- Nb1 Ni14 Sc1 (P4/mmm, #123): r2SCAN meta-GGA Sc 3d PDOS per atom integrated over occupied states 2.1, Sc 3d-band center vs. EF (occupied states) -2.82 eV, Nb 4d PDOS per atom integrated over occupied states 4.4, Nb 4d-band center vs. EF (occupied states) -3.41 eV, Ni 3d PDOS per atom integrated over occupied states 8.8, Ni 3d-band center vs. EF (occupied states) -2.20 eV